{"formula": "Janus monolayer Sn₂STe of SnS type with Sn–S in the top sublayer and Sn–Te in the bottom sublayer", "case": "nonpolar reference, at the polar phase's lattice", "xc": "PBEsol", "remark": "not checked against measurements", "energy referenced to the polar state [meV per 4-atom cell]": 102.32}
{"formula": "Br-covered Rh(100) at a coverage of 3.5 Br atoms/nm², starting from the clean surface", "case": "reaction HBr(g) → Br(surface) + 1/2 H2(g), simulation cell with a 1.15 nm² cross-section parallel to the surface", "xc": "rev-vdW-DF2//r²SCAN+rVV10", "remark": "r2SCAN+rVV10 missed its lab check", "avg. reaction energy, zero to current coverage [eV]": -1.97}
{"formula": "rutile (titania)", "case": "Co_Ti center, μ_tot(q = +2) = 3 μB, μ_tot(q = +1) = 2 μB", "xc": "HSE06", "remark": "the same atoms are lower as another defect; one charge is never the lowest (negative U); depends on the cell's size; the host itself traps this carrier about as well", "(+/2+) CTL above the VBM [eV]": 0.52, "(+/2+) CTL below the CBM [eV]": 2.90}
{"formula": "(101)-oriented alpha-cristobalite SiO₂ with 4.9 Q3 Si-OH surface sites per nm²", "case": "band of the Si-O stretch of OH bonded to Si (the higher in wavenumber of 2 such; one mode per cell) at the reacting site before the step Zn-O-H* + Hf(NMe2)4 → Zn-O-Hf(NMe2)3* + HNMe2 (earlier: ZnMe2 binds at O-H and loses Me as CH4, then H2O replaces the grafted group's Me with OH, releasing CH4), cell covering 1.6 square nanometres", "xc": "rev-vdW-DF2", "remark": "such values missed their lab check in r2SCAN+rVV10", "harm. freq. [1/cm]": 948}
{"formula": "tantalum mononitride (TaN)", "sg": "P6̄m2", "case": "freestanding 1.3 nm (0001) film, 9-atomic-layer slab, Ta termination on both surfaces, ordered Cl overlayer adsorbed on the upper one at a coverage of 6.7 atoms/nm², 300 K, current ∥ [11̄00]", "xc": "PBEsol on rescaled r²SCAN geometries", "remark": "not checked against measurements; a slightly lower magnetic state may exist; the adsorbed atoms are so close that they probably repel and overlap", "Sharvin conductance per unit width [G₀/nm]": 4.77, "G_ballistic/A [×10¹⁵ S/m²]": 0.286, "per-area ballistic conductance ratio (G/A)/(G/A)_bulk": 6.17, "electrical conductivity normalized to the bulk value for the same constant relaxation time": 5.32}
{"formula": "ferroelectric LN", "sg": "R3c", "case": "Cuᵢ center, chemical potentials referenced to the elemental phases", "xc": "HSE06", "remark": "a lower state may be missing; the guest may have taken a host atom's site; not checked against measurements", "E_form (E_F at midgap) [eV]": 0.46}
{"formula": "amorphous In-Ga-Zn oxide (In:Ga:Zn = 2:1:2)", "case": "In atom (neighbours O at 2.07, 2.08, 2.15, 2.20 and 2.21 Å; nearest metal Zn at 2.97 Å; 7.35 Å from the defect) at an O vacancy holding one H (charge 0; as H on metal; the missing O was bonded to 2 Ga and 1 Zn; nearest metals Ga at 1.7 Å, Zn at 1.9 Å, Ga at 2.3 Å, Zn at 3.0 Å and In at 3.4 Å)", "xc": "LAK on r²SCAN geometries", "remark": "a learned potential made the glass; it may ionize in a larger cell; this form is never the stable one in HSE06", "local s spin magnetization inside the PAW sphere [electrons]": 0.002, "p-electron spin moment of the atom within its PAW sphere [electrons]": 0.000, "l = 2 spin population in the atom's PAW augmentation sphere [electrons]": 0.000}
{"formula": "gaseous SiI2", "case": "name: diiodosilylene", "xc": "G0W0@ωB97X-D3(BJ)//ωB97X-D3(BJ)", "remark": "not checked against measurements", "IE of occupied level 8, numbered from the top with degenerate levels merged [eV]": 21.1, "IE of occupied level 9, numbered from the top with degenerate levels merged [eV]": 21.9}
{"formula": "beta-gallia", "sg": "C2/m", "case": "(Va_O–N_O) defect complex, at O sites with 3 Ga neighbors (average 1.91 Å) and 4 Ga neighbors (average 2.01 Å), spin moment 1 μB in the 0 charge state and 0 μB in the -1 charge state, with the -1 charge state in a metastable structure", "xc": "HSE06", "remark": "one charge is never the lowest (negative U)", "(-/0) CTL above the VBM [eV]": 3.31, "(-/0) CTL below the CBM [eV]": 0.90}
{"formula": "In-Zn-O in the amorphous phase (In:Zn at. ratio 2:1)", "case": "In atom (neighbours O at 2.07, 2.10, 2.12, 2.20, 2.21 and 2.44 Å; nearest metal Zn at 3.08 Å), defect-free, melt-quenched sample 3", "xc": "LAK ΔSCF on r²SCAN geometries", "remark": "not checked against measurements; a learned potential made the glass", "In 3d XPS binding energy shift vs. the mean over In atoms in the defect-free film [eV]": -0.43}
{"formula": "pre-reaction complex of the gas-phase oxidative addition Ru(CH₂CHCHCH₂)(CO)₂ + CH₃OH → RuH(CH₂CHCHCH₂)(CH₃O)(CO)₂", "case": "calculated as a singlet", "xc": "ωB97X-D3(BJ)", "O–H distance (bond broken in the reaction) [angstrom]": 0.96, "Mayer bond index of the O-H bond that the reaction cleaves": 0.94, "Ru-O bond distance (bond that forms during the reaction) [angstrom]": 2.28, "Mayer bond order (MBO) of the Ru–O bond created during the reaction": 0.23, "Ru-H bond distance (bond that forms during the reaction) [angstrom]": 2.66, "Mayer bond order (MBO) of the Ru–H bond created during the reaction": 0.02}
{"formula": "one Si atom on free-standing graphene with a divacancy rebuilt as three pentagons and three heptagons", "xc": "transition-state theory on r²SCAN+rVV10", "remark": "not checked against measurements; bonds of the sheet break open; rough, by a factor of ten or more; no tunnelling", "decimal logarithm of the 25 °C crossing rate in s⁻¹ over the through-sheet barrier from the as-landed state": -41.0, "log10 of the prefactor for crossing the barrier through the sheet in s⁻¹, from where it lands, 25 °C": 12.4, "decimal logarithm of the 400 °C crossing rate in s⁻¹ over the through-sheet barrier from the as-landed state": -11.2, "log10 of the prefactor for crossing the barrier through the sheet in s⁻¹, from where it lands, 400 °C": 12.4}